Formula & Case & Method & Shortest bond from adsorbate C to surface Ir [Å] & Shortest bond from adsorbate O to surface Ir [Å] & Longest C-C bond length within the adsorbate [Å] & Longest Ir-O bond length within the adsorbate [Å] & Longest C-O bond length within the adsorbate [Å] \\
\hline
Ir(C5H7O2)3 adsorbed on H-modified Ir(211) (5.5 H adatoms per nm²) & 1.82 nm² cell, acac: acetylacetonate & rev-vdW-DF2 & 2.15 & 2.08 & 1.50 & 2.04 & 1.41 \\